An O atom (neighbours Ga at 1.87 Å (which has 4 O), Zn at 2.07 Å (4 O), In at 2.15 Å (5 O), In at 2.29 Å (5 O); 4.48 Å from the defect) at an O vacancy holding one H (charge 0; as H on metal; the missing O was bonded to 2 In and 1 Zn; nearest metals In at 1.8 Å, In at 2.0 Å, In at 2.6 Å, Ga at 3.2 Å and Ga at 3.3 Å) in amorphous InGaZnO4 (cooled at 270 K/ps) was studied in HSE06 on r2SCAN geometries (remark: a learned potential made the glass; this form is never the stable one in HSE06), where its s-orbital spin population in the atom's PAW sphere equals 0.005 electrons and its p contribution to the atom's net spin in its projector augmented-wave (PAW) sphere equals 0.049 electrons.